Computed values

RPA@r²SCAN run on orthorhombic W₂BC₂ (space group Imm2, #44) (remark: doubtful: the cell and its end members may not have kept one structure) finished: mixing enthalpy with respect to Imm2 W₂B₃ and Imm2 W₂C₃ = 43.15 meV/atom